Simulation summary

Q: What does r2SCAN meta-GGA give for KHgTlTe (F-43m)?
A: The volume is 34.0 Å³/atom.

Task: estimate the DFT (PBEsol) result for Ca4Nb4SnGe3 (Amm2).
Answer: volume 22.0 Å³/atom

Task: estimate the r2SCAN meta-GGA result for lanthanum lutetium oxide (LaLuO3) (P63/mmc).
Answer: volume 16.2 Å³/atom

Task: estimate the EAM (force field) result for CuAuAg7 (P312).
Answer: volume 16.5 Å³/atom